DFT results

Compound; Space group; Case; Functional; Remark; Result
rhombohedral Bi2Se3; -; interstitial nickel atom, μi = μi(pure element) for every species; r²SCAN+rVV10 with HSE06 band edges; "a lower state may be missing; not checked against measurements"; "formation energy ΔEf with the Fermi level at the center of the bandgap 0.45 eV; ground-state defect charge for EF − EV = Eg/2 2 e"
single W adatom on Cu(100) with Ga in a quarter of its top layer; -; -; transition-state theory on PBEsol with r²SCAN+rVV10's prefactor; "not checked against measurements; the adatom is metastable, as it's lower once it enters or rearranges the surface; functionals disagree on its spin; the added element's arrangement is assumed"; "k_hop per path along the easiest direction (T = 25 °C) 0.00053 s⁻¹; k_hop per path along the easiest direction (T = 100 °C) 0.73 s⁻¹; k_hop per path along the easiest direction (T = 250 °C) 2800 s⁻¹; k_hop per path along the easiest direction (T = 400 °C) 270000 s⁻¹"
reaction of W(CH3)5(OH) with H2O to form W(CH3)4(OH)2 and CH4 in the gas phase; -; -; ωB97X-D3(BJ); -; "distance between the newly bonded W and O atoms in the first product 1.88 Å; W–O Mayer bond order in the first product (new bond) 1.15; Hirshfeld charge q(W) in the first product 0.70 e; r_H–C (new bond in product 2) 1.10 Å; Mayer bond order of the second product's new hydrogen–carbon bond 1.00"
TiN; Fm-3m; ordered alloy with Fe on 1 of 8 Ti sites, neutral Ti7FeN8 cell of symmetry Fm-3m, in tension along [100], other stresses relaxed; r2SCAN meta-GGA; -; "dilatation at 1% applied strain in tension 0.6 %; dilatation at 2.5% applied strain in tension 1.5 %; dilatation at 5% applied strain in tension 3.1 %; dilatation at 7.5% applied strain in tension 4.8 %; dilatation at 10% applied strain in tension 6.5 %; dilatation at 12.5% applied strain in tension 8.2 %"
reactant complex of the gas-phase abstraction Sc(acac)3 + CH3 → Sc(CH3C(O)CHC(CH2)O)(acac)2 + CH4; -; "doublet; acac: acetylacetonate"; ωB97M-V//ωB97X-D3(BJ); not checked against measurements; enthalpy at 298 K with respect to the infinitely separated reactants -8.6 kJ mol⁻¹
C on Si's site near the interface of SiO2 on Si0.75Ge0.25(001) strained to Si; -; 1.1 Å into the amorphous SiO2 from interface 1, at a site bonded to 4 O, Fermi level at the VBM of Si0.75Ge0.25, against graphite and Si; r2SCAN meta-GGA; "one site in one model; not checked against measurements"; formation energy for a defect charge of 0 7.43 eV
CF2(ads) on clean Ag(111); -; molecularly adsorbed at 0.87 per nm²; rev-vdW-DF2; -; shortest bond length between an C atom of the adsorbate and an Ag atom of the surface 2.25 Å
MoO2Br2(ads) → MoOBr2(ads) + O(ads) on Mo(321) at a B precoverage of 16.2 nm⁻²; -; A = 1.11 nm²; harmonic transition-state theory on RPBE//rev-vdW-DF2; "it may split as it lands; the barrier may be too high, as the path starts above the reactants' lowest state; the surface itself rearranges; the layer rearranges into a higher form than its reference, and a lower one may exist; the search may have missed a lower arrangement of the layer; a lower path, on which other bonds change too, may exist; may be too fast, as any rise to the separated fragments isn't counted; further bonds break past the saddle"; "decadic logarithm of the forward rate coefficient in s⁻¹ at 200 °C -1.5; decadic logarithm of the forward rate coefficient in s⁻¹ at 300 °C 1.1; decadic logarithm of the forward rate coefficient in s⁻¹ at 400 °C 3.0"
hexagonal La2O3(0001) hydroxylated to 10.0 OH groups per nm²; -; "band of the bend of OH bonded to Hf and two La (the highest in wavenumber of 4 such; one mode per cell) at the reacting site before the step O-HfCl3* + H2O → O-HfCl2(OH)* + HCl (earlier: HfCl4 binds at O-H and loses Cl as HCl), simulation cell of 1.2 nm²"; rev-vdW-DF2; "such values missed their lab check in r2SCAN+rVV10; one of several forms of this termination"; band position (harmonic approximation) 824 1/cm
F-doped anatase TiO2 (I41/amd) with 0.781% of the O sites substituted (4.6×10²⁰ cm⁻³); -; periodic dopants in charge state q = 0, undoped lattice parameters from r2SCAN, w/o SOC; r2SCAN meta-GGA; the same calculation in HSE06 missed its lab check; "rigid-band conductivity effective mass of the pure host at the same free-electron density 0.771 m0; unscreened plasmon energy of the undoped host at matched electron density in the rigid-band approximation (RBA) 0.904 eV"
an O vacancy near the interface of amorphous HfO2 on amorphous Al2O3; -; 3.0 Å into the amorphous Al2O3 from interface 1, at a site bonded to 3 Al, Fermi level at the VBM of amorphous HfO2, against O2 molecules; r2SCAN meta-GGA; "one site in one model; not converged with the cell's size; not checked against measurements"; formation energy for a defect charge of +1 3.39 eV
a-SiO2 surface at a coverage of 4.1 OH/nm²; -; "band of the Ru-C stretch of CH bonded to two C and Ru (the higher in wavenumber of 2 such; 2 modes per cell) at the reacting site before the step O-H* + O-Ru(EtCp)* → (O)2Ru* + EtCpH (earlier: Ru(EtCp)(dmpd) binds at O-H and loses dmpd as Hdmpd; dmpd = 2,4-dimethylpentadienyl), simulation cell of 1.5 nm²"; DFT (PBEsol); "not checked against measurements; one small patch, and a learned potential made the glass; less sure, as it couples to atoms that were held"; surface-normal component of the infrared intensity per cell 2.8 km/mol
wurtzite AlN; P63mc; Na on Al's site, charge -1, spin 1/2, about Cs symmetry, nucleus: N with 4 Al at 1.88 to 1.90 Å, 2.83 Å from the atom with the most spin, mean of 2 alike; r²SCAN on HSE06 geometries; in a test radical the isotropic part was over 25% off the all-electron value; "a_iso(¹⁴N) 4.43 MHz; nitrogen-14 anisotropic hyperfine parameter (A∥ − a)/2 2.94 MHz"
reaction of CoCl2 with SiH2Cl2 to form Co(SiHCl2)Cl and HCl in the gas phase; -; -; transition-state theory with Eckart tunneling on r²SCAN-D4//ωB97X-D3(BJ); not checked against measurements; "log₁₀[k∞(100 °C)/(cm³ molec⁻¹ s⁻¹)] -32.3; log₁₀[k∞(200 °C)/(cm³ molec⁻¹ s⁻¹)] -28.1; log₁₀[k∞(300 °C)/(cm³ molec⁻¹ s⁻¹)] -25.4; log₁₀[k∞(400 °C)/(cm³ molec⁻¹ s⁻¹)] -23.5"
first transition state in the aqueous cleavage of the Si-Si bond of SiH2-Si on an edge of a ten-atom cage cut from silicon and capped with H, as on a (100) face (a cluster model of silicon) by water (helped by NH3); -; "3 further explicit waters, etchant at 1 mol/L, direct path with no adduct; at this point: Si-O forms, Si-Si breaks and H transfer"; B3LYP-D4/C-PCM; -; "silicon–silicon separation along the bond to the leaving group 2.500 Å; magnitude of the imaginary frequency ν‡ 897 1/cm; incipient Si–O bond length 1.980 Å; entering group–reaction centre–leaving group angle 173 °"
ZrC; Fm-3m, no. 225; vacancy-mediated migration of germanium, Zr-site substitutional–vacancy pair, vacancy also on the Zr site; RPBE on r²SCAN geometries; "the same calculation in r2SCAN missed its lab check; a lower path may be missing"; diffusion activation energy at constant vacancy concentration 1.79 eV
dimerized Ge(100)-(2×1) with one terminal Ge-H bond per dimer atom; -; etch step (*Ge)2(*GeH)GeF + F2(g) → (*Ge)2GeF2 + *GeHF (F2 breaking the Ge-Ge dimer bond), in-plane cell area of 1.28 nm²; r²SCAN+rVV10; not checked against measurements; reaction energy from separated reactants to product -6.67 eV
Ir; Fm-3m; free-standing 5.01 nm thick (100) film, 26 atomic layers, 300 K, current along [011]; RPBE on rescaled r²SCAN geometries; not checked against measurements; "ballistic conductance per unit width 108 G₀/nm; ballistic conductance per unit cross-sectional area 1.65 ×10¹⁵ S/m²; (G_bal/A)/(G_bal/A)_bulk 0.829; σ/σ_bulk in the constant relaxation time approximation with τ = τ_bulk 0.715"
an extra W atom in hydrogenated amorphous silicon nitride (SiN:H) with 20% H; -; charge 0, mean over cells' lowest sites; r2SCAN meta-GGA; "not checked against measurements; the glass is a bond-switching model"; "formation energy in the W-rich limit (bulk W reference) 2.38 eV; solution energy (atomic W reference) -5.55 eV"
Hf0.75Zr0.25O2:Ti (Pca2₁, Ti on 3.12% of cation sites); -; zero external stress, one special quasi-random Hf23Zr8TiO64 cell, domain-wall-free switching with interchange of the spacer and polar layers; DFT (PBEsol); "the same calculation in r2SCAN+rVV10 missed its lab check; another path to the same state is lower; real films switch at far lower fields"; "intrinsic coercive field from max. dE/dP along the path, forward switching 15.0 MV/cm; intrinsic coercive field from max. dE/dP along the path, backward switching 15.5 MV/cm"
GaAl3P4; P-43m, no. 215; nickel substitutional on gallium, ordered phase of the alloy; r²SCAN with HSE06 band edges; this method missed its lab check; highest stable charge state 0.00 e
amorphous phase of In-Ga-Zn-O with 1:1:2 cation stoichiometry; -; "Ga atom (bonded to 4 O; 3.23 Å from the defect) at interstitial H (charge +1; as a hydroxyl; nearest metals Ga at 2.5 Å, In at 2.6 Å, In at 2.7 Å, Ga at 2.9 Å and Zn at 3.0 Å)"; r2SCAN meta-GGA; "such values missed their lab check; a learned potential made the glass"; "nuclear quadrupole coupling constant C_Q of ⁷¹Ga 10.8 MHz; asymmetry ηQ of the quadrupole coupling tensor 0.84"
(011)-twinned MnP-type NiSi with Ni replaced by Ru at the twin boundary; -; 3.01 at/nm² of solute; r²SCAN + Landauer transport; "this method missed its lab check on pure metals' clean boundaries; may not be converged"; "excess specific resistance relative to the clean boundary 0.43 fΩ m²; resistance-area product 2.27 fΩ m²; mean electron reflection probability 56.2 %; Landauer conductance per unit area 0.2472 ×10¹⁵ S/m²"
the aqueous oxidation of the Si-C bond of Si(OSiH3)2(OH)-CH3 (a cluster model of a low-k organosilicate) by peracetic acid; -; 3 further explicit waters, etchant at 1 mol/L, multistep oxidation; ωB97M-V/C-PCM//B3LYP-D4; "this method missed its lab check; probably too high, as this functional overestimates saddles with a long O-O bond"; Gibbs energy of the second transition state relative to the separated reactants (C-O forms, Si-C breaks, O-O breaks and 3 H transfers, 25 °C) 168.1 kJ/mol
HfZrO4; Pc, no. 7; defect pair of a vacant oxygen site and a vacant oxygen site, O sites coordinated by 2 Hf + 1 Zr (mean bond 2.11 Å) and by 2 Hf + 2 Zr (mean bond 2.19 Å), magnetic moment 0 μB for q = -2 and 1 μB for q = -3; HSE06 hybrid DFT; one charge is never the lowest (negative U); "charge-state transition level (2−/3−) referenced to the VBM 5.36 eV; charge-state transition level (2−/3−) under the CBM 0.26 eV"
Aurivillius-phase SrBi2Ta2O9; Cmc21; Ir on Bi's site; r²SCAN with HSE06 band edges; "spin-orbit coupling matters here, and is left out; less sure for a partly filled d or f shell; a charge may not be stable; the host's gap is unsure"; "charge-state transition level (−/2−) referenced to the VBM 3.30 eV; charge-state transition level (−/2−) under the CBM 0.47 eV"
WC; P-6m2, no. 187; WC-type, (11-22)[-1-123] shear, other stress components relaxed; r2SCAN meta-GGA; -; "true shear stress at a shear strain of 21% 69.7 GPa; true shear stress at a shear strain of 24.5% 75.9 GPa; true shear stress at a shear strain of 28% 78.0 GPa; true shear stress at a shear strain of 31.5% 76.3 GPa"
HfS2 (P-3m1) with Cl on 5.56% of the S sites (1.7×10²¹ cm⁻³); -; bulk layered crystal, periodic array of neutral dopants, at the undoped r2SCAN+rVV10 lattice, no spin-orbit coupling; r²SCAN on r²SCAN+rVV10 geometries; not checked against measurements; calculated undoped band-gap energy Eg0 1.388 eV
monoclinic HfO2; P21/c; Ba on Hf's site next to S on O's site, charge -1, spin 1/2, on the O site with 3 Hf at a mean 2.08 Å, about C1 symmetry, nucleus: O with 3 Hf at 2.10 to 2.15 Å, 2.54 Å from the atom with the most spin; HSE06 hybrid DFT; this charge is never the stable one; p-projected spin magnetization within the atom's PAW sphere 0.036 electrons
2H-WSe2 (P63/mmc) with Cl on 2.08% of the Se sites (6.7×10²⁰ cm⁻³); -; bulk layered crystal, periodic array of neutral dopants, at the undoped r2SCAN+rVV10 lattice, no spin-orbit coupling; r²SCAN on r²SCAN+rVV10 geometries; "the same calculation in HSE06 missed its lab check; the sampled k-points may miss some valleys"; "electron optical mass in the jellium-doped pure host at equal carrier density 0.571 m0; intraband plasma frequency of the pure host at equal electron doping with a homogeneous neutralizing background 1.27 eV"
α-GaN; -; defect pair of an interstitial lithium atom and a magnesium substitutional on gallium, global-minimum configuration found for each charge state; DD-r²SCAN; not checked against measurements; "P_min (q = 0), lowest principal value of the elastic dipole tensor Pij (P > 0 for expansion) 6.8 eV; intermediate principal elastic dipole component, charge 0 (sign convention: positive = expansive) 8.9 eV; maximum eigenvalue of the elastic dipole tensor Pij for q = 0 (positive = expansive) 10.2 eV"
h-BN; -; antisite boron on the nitrogen sublattice, at the measured lattice, charge +1, spin 1/2, about C1 symmetry, nucleus: B with 2 N at 1.41 to 1.44 Å and 1 B at 1.71 Å, 1.71 Å from the atom with the most spin; PBEsol on HSE06 geometries; the state is in doubt; "¹¹B Fermi contact term A_iso 63.8 MHz; A_dip(¹¹B) (A∥ = A_iso + 2A_dip) 11.4 MHz; CQ(¹¹B) 3.76 MHz; Voronoi spin population of the atom 0.122 electrons"